Task: estimate the PBE result for Sn<sub>2</sub>GeSi<sub>4</sub> (R3m) (+1% biaxial strain in the (0001) plane).
Answer: DOS within ~0.4 eV of E<sub>F</sub> 0.132 states/eV per atom, total energy per atom referenced to zero strain 1.983 meV/atom and direction-averaged in-plane stress σ<sub>ip</sub> (positive for tension) 1.336 GPa

Q: What does PBE give for Al<sub>3</sub>Ni<sub>9</sub>C (P4/mmm) (-1.2% biaxial strain in the (001) plane) (remark: doubtful: the average over energy may be far from the value at the Fermi level itself, and can even change the other way)?
A: The DOS within ~0.4 eV of E<sub>F</sub> is 0.644 states/eV per atom.

Q: What does PBEsol give for Hf<sub>3</sub>Na<sub>2</sub>Cl<sub>8</sub> (R-3m) (on the lattice of Na2Ti3Cl8)?
A: The DOS within ~0.4 eV of E<sub>F</sub> is 0.370 states/eV per atom.

Q: What does LDA give for W<sub>3</sub>NbS<sub>8</sub> (Pmm2)?
A: The DOS within ~0.4 eV of E<sub>F</sub> is 0.268 states/eV per atom.

Q: What does AM05 give for Mn<sub>2</sub>CaP<sub>2</sub> (P-3m1) (no spin)?
A: The DOS within ~0.4 eV of E<sub>F</sub> is 1.125 states/eV per atom.

Q: What does LDA give for Nb<sub>2</sub>NiS<sub>5</sub> (Cmcm) (-2.25% biaxial strain in the (010) plane, other dimensions held)?
A: The DOS within ~0.4 eV of E<sub>F</sub> is 0.299 states/eV per atom.

Task: estimate the LDA (VWN) result for Ti3TaNb4Ru8 (P4mm) (at 8 GPa).
Answer: DOS within ~0.4 eV of E<sub>F</sub> 0.760 states/eV per atom

Q: What does PBE give for Cu2SSe (P3m1)?
A: The DOS within ~0.4 eV of E<sub>F</sub> is 0.323 states/eV per atom.

Q: What does PBEsol give for Al<sub>5</sub>GaN<sub>3</sub>As<sub>3</sub> (P3m1)?
A: The DOS within ~0.4 eV of E<sub>F</sub> is 0.161 states/eV per atom.

Task: estimate the r2SCAN result for Fe<sub>7</sub>O<sub>8</sub> (R-3m) (-1.5% uniaxial strain along [0001]).
Answer: DOS within ~0.4 eV of E<sub>F</sub> 0.605 states/eV per atom, spin polarization near the Fermi level -27.89 % and largest atomic spin magnetic moment 3.874 μB

Task: estimate the LDA result for W5HfSi9 (Fmm2).
Answer: DOS within ~0.4 eV of E<sub>F</sub> 0.187 states/eV per atom

Q: What does optB88-vdW give for Sc<sub>5</sub>Si<sub>3</sub> (P6<sub>3</sub>/mcm) (on the lattice of Sc5Ge3)?
A: The DOS within ~0.4 eV of E<sub>F</sub> is 0.730 states/eV per atom.

Task: estimate the r2SCAN result for NiIrRu<sub>2</sub>Si<sub>8</sub> (P2/m).
Answer: DOS within ~0.4 eV of E<sub>F</sub> 0.393 states/eV per atom

Q: What does PBEsol give for Al<sub>6</sub>Ni<sub>5</sub>Pd (C2/m) (+0.75% biaxial strain in the (010) plane)?
A: The DOS within ~0.4 eV of E<sub>F</sub> is 0.409 states/eV per atom, the total energy per atom referenced to zero strain is 0.515 meV/atom and the direction-averaged in-plane stress σ<sub>ip</sub> (positive for tension) is 1.168 GPa.

Task: estimate the rev-vdW-DF2 result for Mo<sub>3</sub>TaS<sub>8</sub> (Imm2) (+4.5% biaxial strain in the (010) plane, other dimensions held).
Answer: DOS within ~0.4 eV of E<sub>F</sub> 0.277 states/eV per atom, total energy per atom referenced to zero strain 54.85 meV/atom and direction-averaged in-plane stress σ<sub>ip</sub> (positive for tension) 10.15 GPa

Q: What does PBE give for parkerite-type Bi<sub>2</sub>Pd<sub>3</sub>Se<sub>2</sub> (+3% biaxial strain in the (010) plane, other dimensions held)?
A: The DOS within ~0.4 eV of E<sub>F</sub> is 0.341 states/eV per atom, the total energy per atom referenced to zero strain is 12.89 meV/atom and the direction-averaged in-plane stress σ<sub>ip</sub> (positive for tension) is 2.776 GPa.

Task: estimate the LDA result for Ge<sub>5</sub>S<sub>4</sub>Se<sub>6</sub> (P-3m1) (+3.6% biaxial strain in the (0001) plane, other dimensions held).
Answer: DOS within ~0.4 eV of E<sub>F</sub> 0.271 states/eV per atom, total energy per atom referenced to zero strain 26.06 meV/atom and direction-averaged in-plane stress σ<sub>ip</sub> (positive for tension) 5.497 GPa

Task: estimate the PBEsol result for Co<sub>6</sub>AsP (C2) (-1.5% biaxial strain in the (010) plane, other dimensions held).
Answer: DOS within ~0.4 eV of E<sub>F</sub> 1.095 states/eV per atom, spin polarization near the Fermi level -47.29 %, largest atomic spin magnetic moment 1.288 μB, total energy per atom referenced to zero strain 7.954 meV/atom and direction-averaged in-plane stress σ<sub>ip</sub> (positive for tension) -8.104 GPa

Q: What does PBEsol give for ZrNbGe<sub>2</sub>O<sub>8</sub> (P-4m2) (at 1.5 GPa) (remark: doubtful)?
A: The DOS within ~0.4 eV of E<sub>F</sub> is 0.174 states/eV per atom.

Task: estimate the PBE result for Hf<sub>2</sub>Si<sub>4</sub>C<sub>3</sub>Ge<sub>3</sub> (P3m1).
Answer: DOS within ~0.4 eV of E<sub>F</sub> 0.134 states/eV per atom

Q: What does PBE give for VRuNiSi (I-4m2) (at 16 GPa)?
A: The DOS within ~0.4 eV of E<sub>F</sub> is 0.993 states/eV per atom, the spin polarization near the Fermi level is -6.58 % and the largest atomic spin magnetic moment is 0.653 μB.

Task: estimate the r2SCAN result for Ni<sub>3</sub>Pt<sub>5</sub>Ge<sub>2</sub>Si<sub>6</sub> (Pm).
Answer: DOS within ~0.4 eV of E<sub>F</sub> 0.253 states/eV per atom

Task: estimate the LDA (VWN) result for Nb<sub>2</sub>HfC<sub>3</sub> (C2/m).
Answer: DOS within ~0.4 eV of E<sub>F</sub> 0.321 states/eV per atom

Task: estimate the PBEsol result for NbTa<sub>2</sub>VS<sub>8</sub> (Pmmm) (-1% biaxial strain in the (001) plane).
Answer: DOS within ~0.4 eV of E<sub>F</sub> 0.557 states/eV per atom, spin polarization near the Fermi level 11.30 %, largest atomic spin magnetic moment 0.593 μB, total energy per atom referenced to zero strain 3.681 meV/atom and direction-averaged in-plane stress σ<sub>ip</sub> (positive for tension) -2.968 GPa

Q: What does rSCAN give for Ag3SbO4 (P-43n) (remark: doubtful)?
A: The DOS within ~0.4 eV of E<sub>F</sub> is 0.126 states/eV per atom.

Task: estimate the PBEsol result for Ti<sub>3</sub>TaGe<sub>4</sub>Si<sub>4</sub> (C2).
Answer: DOS within ~0.4 eV of E<sub>F</sub> 0.301 states/eV per atom

Task: estimate the LDA result for Mo<sub>3</sub>NbS<sub>8</sub> (Imm2) (+0.8% biaxial strain in the (010) plane) (remark: doubtful).
Answer: DOS within ~0.4 eV of E<sub>F</sub> 0.239 states/eV per atom

Task: estimate the PBEsol result for Fe2CoNi (P4/mmm) (at 2.5 GPa).
Answer: DOS within ~0.4 eV of E<sub>F</sub> 1.076 states/eV per atom, spin polarization near the Fermi level -67.51 % and largest atomic spin magnetic moment 2.705 μB

Task: estimate the PBE result for Ru<sub>2</sub>NbZrSi<sub>2</sub> (Pm).
Answer: DOS within ~0.4 eV of E<sub>F</sub> 0.638 states/eV per atom

Task: estimate the PBE result for ReMoS<sub>3</sub>Se (Pm) (+1% biaxial strain in the (001) plane).
Answer: DOS within ~0.4 eV of E<sub>F</sub> 0.429 states/eV per atom

Q: What does PBE give for VTaTi<sub>2</sub>O<sub>8</sub> (Cmm2)?
A: The DOS within ~0.4 eV of E<sub>F</sub> is 0.372 states/eV per atom, the spin polarization near the Fermi level is 80.83 % and the largest atomic spin magnetic moment is 1.520 μB.

Task: estimate the PBEsol result for WMo3N4 (Fmm2).
Answer: DOS within ~0.4 eV of E<sub>F</sub> 0.533 states/eV per atom